formula  symmetry  functional  remark  energy of mixing from Sr2IrPt and Sr2IrCo in the R3m structure [meV/atom]
Sr4Ir2CoPt  Pm  vdW-DF2  doubtful: it includes the strain energy of another functional's geometry  0.120